Calculated properties

With PET-OMat-S (machine-learned potential), we obtain for Zr2HfN3 in No. 164 an elastic constant C44 of 161.9 GPa, a Poisson's ratio (Voigt–Reuss–Hill average) of 0.268, a longitudinal sound velocity v_l (polycrystalline) of 6.685 km/s, a polycrystalline shear wave velocity of 3.762 km/s and a Debye temperature (elastic) of 544.6 K.

With DFT-PBEsol, we obtain for a (110) film of ZnS (about 10 Å thick, with O for the outermost S) a calculated minimum direct band gap of 1.213 eV.

Calculations on GaAl2N3 in Cm with DFT-r2SCAN yield an a-axis lattice constant of 11.47 Å, a unit-cell edge length b of 3.132 Å and a lattice constant c of 7.420 Å.

Calculations on the WCa2N2 (010) surface in No. 12 (film thickness 7.8 Å) with DFT-PBE yield an E_vac − E_F of 3.11 eV.